Relaxed structures from a DFT study of the reaction Si2H6* → SiH3SiH2* + H* on Si-terminated TaSi2(10-12) precovered with 15.7 F per nm²

They can include metastable forms and reference structures, such as a clean host or a free molecule. Learned potentials proposed many of the starting structures, and made any amorphous part.

A slab (F24Si60Ta27), relaxed in rev-vdW-DF2 with the first 45 atoms held:
111
Lattice="14.3049 0 0 -4.6427 10.6756 0 0 0 27.5" pbc="T T F"
Si 10.787 1.638 6
Si 6.519 2.264 6.038
Si -0.298 5.197 6
Si 9.74 5.822 6.038
Si 2.923 8.755 6
Si -1.344 9.381 6.038
Si 13.721 0.529 6.488
Si 2.636 4.087 6.488
Si 5.857 7.646 6.488
Ta 8.317 0.564 6.88
Si 4.068 1.101 6.86
Ta 11.538 4.123 6.88
Si 7.289 4.66 6.86
Ta 0.454 7.681 6.88
Si 10.509 8.218 6.86
Ta 0.257 3.004 7.31
Ta 3.478 6.563 7.31
Ta 6.698 10.121 7.31
Ta 1.67 0.107 7.74
Ta 4.891 3.665 7.74
Ta 8.112 7.224 7.74
Si 9.069 3.049 7.759
Si -2.015 6.607 7.759
Si 1.205 10.166 7.759
Si 12.182 1.921 8.132
Si 1.098 5.48 8.132
Si 4.319 9.038 8.132
Si 6.761 2.045 8.581
Si 2.493 2.671 8.62
Si 9.981 5.604 8.581
Si 5.714 6.229 8.62
Si -1.103 9.162 8.581
Si 8.935 9.788 8.62
Si 9.695 0.936 9.069
Si -1.389 4.494 9.069
Si 1.831 8.053 9.069
Si 0.042 1.508 9.442
Si 3.263 5.067 9.442
Si 6.483 8.625 9.442
Ta 4.291 0.971 9.461
Ta 7.512 4.53 9.461
Ta 10.733 8.088 9.461
Ta 10.536 3.411 9.891
Ta -0.548 6.97 9.891
Ta 2.672 10.528 9.891
Ta 11.931 0.522 10.318
Ta 0.865 4.065 10.308
Si 8.258 6.998 10.346
Ta 4.08 7.647 10.327
Si -2.812 10.573 10.35
Si 5.044 3.449 10.358
Si 8.165 2.368 10.717
Si 11.369 5.892 10.682
Si 0.323 9.469 10.654
Si 2.743 2.44 11.2
Si 5.967 6.013 11.177
Si 9.186 9.6 11.2
Si 12.799 3.071 11.271
Si 1.705 6.632 11.257
Si 4.934 10.241 11.283
Si 8.858 4.931 11.64
Si -2.226 8.502 11.643
Si 5.659 1.405 11.664
Ta 0.345 1.362 11.982
Ta 3.511 4.886 11.977
Ta 6.766 8.499 11.975
Si 10.346 1.9 12.109
Si -0.778 5.46 12.105
Si 2.454 9.023 12.067
Ta 3.419 0.172 12.428
Ta 9.774 7.35 12.393
Ta 6.598 3.829 12.499
Ta 0.043 8.051 12.732
Ta 7.899 0.999 12.842
Ta 11.105 4.435 12.783
Si 4.47 7.874 12.968
Si 12.398 1.011 13.146
Si 1.24 4.59 13.16
Si -2.225 6.765 13.544
F 0.766 2.985 13.686
F 3.977 6.405 13.699
F 7.241 10.097 13.675
Si 1.176 10.265 13.718
Si 3.878 3.348 14.018
Si -3.822 10.478 13.996
F 3.482 1.698 14.105
F 6.492 5.552 14.14
Si 7.202 7.082 14.053
F 9.915 8.876 14.104
Si 4.322 9.829 14.184
F -2.208 10.057 14.346
F 8.787 6.564 14.357
F 5.481 3.1 14.474
Si 8.185 3.486 14.553
F 12.21 3.76 14.622
F 9.772 4.059 14.554
F 0.652 7.329 14.734
F 8.403 1.888 14.957
F -2.107 7.057 15.143
Si 12.253 2.18 15.218
Si 1.092 5.769 15.226
F 1.182 10.123 15.348
F 0.405 0.232 15.484
F 3.283 3.726 15.465
F 6.844 7.627 15.511
F 5.008 9.82 15.638
F 7.752 4.075 15.972
F 10.924 2.033 16.078
F 2.377 6.162 16.066
F -0.044 5.337 16.242
F -0.87 2.345 16.259
